First-principles data

L12 CrNi3 in Pm-3m / DFT-r2SCAN / formation energy: 0.02 eV per atom
CuS₃Sb (0001) in R3̄, no. 148 / DFT-r2SCAN / surface energy: 0.05 J/m²
lithium hexafluorozirconate in P3̄1m, no. 162 / DFT-r2SCAN / share of the equilibrium shape on {0001}: 2.9 %
Ni7SnTa16O48 in C2/m / r2SCAN+U / formation energy: -2.77 eV per atom
rutile TiO2 in P42/mnm / DFT-r2SCAN / density: 4.25 g/cm³ / cohesive energy: 6.77 eV/atom [experiment: density = 4.2 g/cm³ (rutile, specific gravity), cohesive energy = 458 kcal/mol (rutile)]
LiScSeS in P3m1 / the study of doping limits (r2SCAN+rVV10, against HSE06's band edges) / n-type doping limit below the conduction-band bottom: 0.032 eV / p-type doping limit above the valence-band top: 0.28 eV
V5Si3 in I4/mcm, (111) surface / DFT-r2SCAN / work function: 4.26 eV
CrGe₂ (0001) in P6₂22, no. 180 / DFT-r2SCAN / surface energy: 0.76 J/m²